Compound  Space group  System  Functional  Remark  Result
gaseous Re(SiClF2)Cl4  -  -  ωB97M-V//ωB97X-D3(BJ)  the singlet is spin-contaminated, so the true gap may be twice this; strong spin-orbit coupling is left out  singlet–triplet gap (E_S − E_T) 29.5 kJ mol⁻¹
Ti(CH3CH(CH3)OH)(NH2) on N/Ti-terminated TiN(100)  -  -  rev-vdW-DF2  some starts fell apart, so it may be short-lived  net Bader charge of the adsorbate 0.40 e; work function change upon adsorption at one adsorbate per 1.07 nm² -1.02 eV; highest-frequency harmonic mode of the adsorbate 3579 cm-1
Co at the coincidence interface of Mo(110) with N-terminated WC-type TaN(0001)  -  substituting for Mo 3.1 Å from the interface plane, one solute atom per 1.05 nm², matched at 15:14 surface cells, rotated by 0.4°, TaN strained by 1.4% and -0.7%  r2SCAN  not checked against measurements; an idealized interface, with no sites tried inside the TaN  E_seg vs. substitutional solute in bulk Mo (E_seg < 0: segregation favored) -0.34 eV
titanium disilicide  Cmcm  gallium-for-silicon substitution, lowest-energy inequivalent site  RPBE on r2SCAN geometries  not checked against measurements  solution energy of Ga relative to bulk Ga and bulk Si 0.07 eV
amorphous ternary oxide containing gallium and zinc in a mole ratio of 1 to 2  -  Zn atom (bonded to 4 O at 1.90 to 2.09 Å), quenched structure 5, no defects  HSE06 on r2SCAN geometries  such values missed their lab check; a learned potential made the glass  C_Q(⁶⁷Zn) 26.9 MHz
single Sn adatom at an A step (with a square microfacet) of Ir(111)  -  -  PBEsol  the same calculation in r2SCAN+rVV10 missed its lab check on barriers  upper-terrace surface diffusion activation energy, hop mechanism 0.146 eV; diffusion barrier for hopping along the lower step edge 0.604 eV; hopping barrier for interlayer transport down the step, measured from the upper-edge site 0.131 eV; Ehrlich–Schwoebel barrier for hopping (step-descent saddle energy minus terrace saddle energy) 0.006 eV
ruthenium monoaluminide  Pm-3m  yttrium diffusion by exchange with a vacancy, at an Al lattice site with a paired Al vacancy, rich limits bounded by the pure elements or by spontaneously forming vacancies, no competing compounds included  PBEsol on r2SCAN geometries  the same calculation in r2SCAN missed its lab check; a structure wasn't relaxed in its final electronic state; an upper bound; the vacancy wasn't relaxed in its final electronic state; diffusion in real samples may be far faster  Ru-rich activation energy for diffusion via equilibrium vacancies 5.55 eV; Al-rich activation energy for diffusion via equilibrium vacancies 6.80 eV
cubic Y2O3  Ia-3  Al on Y's site next to Hf on Y's site, charge -1, on the Y site with 6 O at 2.25 to 2.33 Å and the Y site with 6 O at 2.28 Å, atom: O with 1 Hf at 1.97 Å and 2 Y at 2.20 to 2.29 Å, 2.0 Å from the defect  r2SCAN  -  ground-state partial charge on oxygen from Bader analysis -1.38 e; defect-induced change in the Bader charge on oxygen 0.09 e
dissociation of adsorbed MoO2Br2 into adsorbed MoO2Br and Br on the H-covered, Si-terminated Mo3Si(110) surface (14.8 H nm⁻²)  -  periodic surface cell of 1.35 square nanometres  rev-vdW-DF2  this method missed its lab check on clean surfaces' barriers; the barrier may be too high, as the path starts above the reactants' lowest state; the layer rearranges into a higher form than its reference, and a lower one may exist  transition-state energy referenced to the vapor-phase reactant -1.61 eV; transition-state energy relative to that on the clean surface, both referenced to the gas phase 1.27 eV
amorphous InGaZnO4  -  In atom (neighbours O at 2.14, 2.15, 2.16, 2.18, 2.19 and 2.20 Å; nearest metal Zn at 2.95 Å; 3.23 Å from the defect) at an O vacancy with one H 2.7 Å away (charge 0; as H on metal; the missing O was bonded to 1 In, 1 Ga and 1 Zn; the metals nearest to the vacant site are In at 2.0 Å, Zn at 2.1 Å, Zn at 2.3 Å, Zn at 3.1 Å and In at 3.2 Å)  r2SCAN  a learned potential made the glass; the structure isn't a minimum in HSE06; it may ionize in a larger cell; this form is never the stable one in HSE06  integrated s spin density within the atom's PAW sphere 0.004 electrons; p-orbital spin population in the atom's PAW sphere 0.000 electrons; net spin of d character in the atom's projector augmented-wave sphere 0.000 electrons
Al(hfac)(CH3)2 adsorbed on Al/Cu-terminated η2-CuAl(001) (axes b < c < a)  -  hfac: hexafluoroacetylacetonate  rev-vdW-DF2  -  longest C-F bond length in the adsorbate 1.37 Å
bare Ni(100)  -  etch step CF4(g) → CF3 (on 3 Ni) + F (on 2 Ni) (CF4 breaking its C-F bond), 0.96 nm² cell  rev-vdW-DF2//r2SCAN+rVV10  not checked against measurements  pre-reaction adsorption energy, negative for a bound state -0.13 eV; E(product) − E(separated reactants) -0.57 eV
gallium mononitride  -  scandium-for-gallium substitution paired with a phosphorus-for-nitrogen substitution, M_tot = 1 μ_B at q = +1, M_tot = 0 μ_B at q = 0  DD-r2SCAN  the pair isn't bound at some charges  transition level ε(+1/0) measured from the VBM 0.49 eV; transition level ε(+1/0) measured down from the CBM 3.20 eV
the aqueous cleavage of the Si-N bond of Si(NH2)2(OH)-N(SiH3)2 (a cluster model of silicon nitride) by HO2⁻ (keeping its O-O bond)  -  3 further explicit waters, etchant at 1 mol/L, associative path  PBE0-D3(BJ)/SMD//B3LYP-D4  this method missed its lab check; in ωB97M-V/SMD it lies below a neighboring minimum, so is no barrier from that side  ΔG‡(TS2, H transfer) measured from the separated reactants at 25 °C 43.6 kJ mol⁻¹
substitutional F at the O site in a-InGaZnO with In:Ga:Zn = 1:1:4  -  oxygen site, original nearest neighbors: Ga 1.82 Å, Zn 1.89 Å, Zn 1.92 Å  r2SCAN  a learned potential made the glass; not checked against measurements; one site in one model  Fermi level, counted upwards from the conduction band minimum, at which the ion takes two electrons and parts into a neutral O vacancy and a distant ion (charge +1) 0.59 eV
gas-phase ligand-exchange reaction Ti(CH3)Cl3 + SiH2I2 → Ti(CH3)Cl2I + SiH2ClI  -  -  PW6B95-D3(BJ)//ωB97X-D3(BJ)  not checked against measurements  activation enthalpy at 298 K relative to the separated reactants on the singlet surface 81.5 kJ mol⁻¹